Q: What does r²SCAN+rVV10 give for MgTeO$_{3}$ (space group P$\bar{3}$1c, trigonal)?
A: The bulk modulus is 40 GPa.

Q: What does DFT-r2SCAN give for MnBe$_{3}$ (space group I4/mmm, tetragonal)?
A: The bulk modulus is 167 GPa.

Task: estimate the DFT-r2SCAN result for Nb$_{5}$Fe$_{3}$ (space group Cmmm, orthorhombic).
Answer: bulk modulus 160 GPa

Q: What does DFT-r2SCAN give for MnTh$_{2}$N$_{3}$ (space group Immm, orthorhombic)?
A: The bulk modulus is 203 GPa.

Q: What does r²SCAN+U give for ilmenite-type CoMnO$_{3}$?
A: The bulk modulus is 194 GPa.

Task: estimate the r²SCAN+U result for CaVO$_{2}$ (space group R$\bar{3}$m, rhombohedral).
Answer: bulk modulus 148 GPa

Task: estimate the r²SCAN+rVV10 result for In$_{2}$GeSe (space group I$\bar{4}$2d, tetragonal).
Answer: bulk modulus 51 GPa

Q: What does DFT-r2SCAN give for Fe$_{2}$Se$_{3}$ (space group Pmmn, orthorhombic)?
A: The bulk modulus is 15 GPa.

Q: What does DFT-r2SCAN give for RuRe$_{2}$O$_{6}$ (space group P321, trigonal)?
A: The bulk modulus is 282 GPa.

Q: What does DFT-r2SCAN give for YScVFe3 (space group P63mc)?
A: The bulk modulus is 87 GPa.

Q: What does r²SCAN+U give for CuO (space group I41/acd)?
A: The bulk modulus is 167 GPa.

Q: What does DFT-r2SCAN give for SrAl$_{2}$Sb$_{2}$O$_{7}$ (space group R32, rhombohedral)?
A: The bulk modulus is 65 GPa.

Q: What does r²SCAN+U give for Co$_{5}$O$_{4}$(AsO$_{4}$) (space group F$\bar{4}$3m, cubic)?
A: The bulk modulus is 170 GPa.

Q: What does DFT-r2SCAN give for CrCoAl$_{2}$ (space group P4/mmm, tetragonal)?
A: The bulk modulus is 130 GPa.

Q: What does DFT-r2SCAN give for Mn$_{3}$Ir$_{7}$Al$_{6}$ (space group P4mm, tetragonal)?
A: The bulk modulus is 212 GPa.

Task: estimate the DFT-PBEsol result for Cu$_{2}$AuSn (space group Pmmn, orthorhombic).
Answer: bulk modulus 124 GPa

Task: estimate the DFT-r2SCAN result for Co$_{3}$Pt (space group Pmm2, orthorhombic).
Answer: bulk modulus 227 GPa

Q: What does DFT-r2SCAN give for Hf$_{3}$Ti$_{2}$N$_{6}$ (space group C2/m, monoclinic)?
A: The bulk modulus is 229 GPa.

Task: estimate the DFT-r2SCAN result for MnCo$_{2}$Al$_{8}$ (space group Cmmm, orthorhombic).
Answer: bulk modulus 94 GPa

Q: What does r²SCAN+U give for CuSiO$_{3}$ (space group P$\bar{1}$, triclinic)?
A: The bulk modulus is 98 GPa.

Task: estimate the r²SCAN+U+rVV10 result for CuFe2GeC2O4F12 (space group C2/c).
Answer: bulk modulus 58 GPa

Q: What does DFT-r2SCAN give for ZrNb$_{2}$Fe$_{4}$Ni (space group R3m, rhombohedral)?
A: The bulk modulus is 162 GPa.

Task: estimate the DFT-PBEsol result for MnFe$_{3}$Al$_{8}$ (space group P4$_{2}$/mnm, tetragonal).
Answer: bulk modulus 154 GPa

Q: What does DFT-r2SCAN give for MnCoGe (space group P63mc)?
A: The bulk modulus is 132 GPa.

Q: What does DFT-r2SCAN give for Ti$_{3}$Ni$_{2}$B$_{6}$ (space group Cmmm, orthorhombic)?
A: The bulk modulus is 230 GPa.

Q: What does DFT-r2SCAN give for Nb12Mn3Sn (space group Fm-3)?
A: The bulk modulus is 160 GPa.

Task: estimate the DFT-r2SCAN result for Fe$_{7}$Ni$_{2}$Al (space group P4/mmm, tetragonal).
Answer: bulk modulus 179 GPa

Q: What does DFT-r2SCAN give for K$_{3}$Ni$_{3}$GeTa$_{3}$O$_{17}$ (space group P3m1, trigonal)?
A: The bulk modulus is 200 GPa.

Task: estimate the DFT-r2SCAN result for YNb$_{3}$O$_{6}$ (space group P$\bar{6}$2m, hexagonal).
Answer: bulk modulus 173 GPa

Task: estimate the r²SCAN+rVV10 result for Ba$_{3}$Mn$_{4}$Zn$_{4}$As$_{4}$Te$_{5}$ (space group P4$_{2}$/mmc, tetragonal).
Answer: bulk modulus 50 GPa

Task: estimate the DFT-r2SCAN result for LuZrMnB$_{6}$ (space group Pmma, orthorhombic).
Answer: bulk modulus 228 GPa

Task: estimate the r²SCAN+rVV10 result for PbTiSe3 (space group Pnma).
Answer: bulk modulus 35 GPa